Calculated properties

DFT-HSE06 gives a Si dangling bond (backed by two Si and one O) near the interface of SiO2 on Si(001) (1.2 Å into the Si from interface 1, total charge +1, reaction: Si-H → H in one of that atom's back bonds) (remark: one path at one site in one model; this method missed its lab check) an energy of the transition state relative to the neutral passivated site alone and a hole at the valence edge of Si of 1.99 eV and an energy of the final state relative to the neutral passivated site alone and a hole at the valence edge of Si of 1.93 eV.

HISS gives Si dangling bond (two Si and one O back bonds) near the interface of HfO₂ on Si(001) with a SiO₂ interlayer (0.5 Å into the Si from interface 4, the lower (001) face of Si against SiO2, total charge +1, reaction: Si-H → bare Si + H in a nearby bond) (remark: one path at one site in one model; the same calculation in HSE06 missed its lab check) an energy of the transition state relative to the neutral passivated site alone and a hole at the valence edge of Si of 2.55 eV and an energy of the final state relative to the neutral passivated site alone and a hole at the valence edge of Si of 1.51 eV.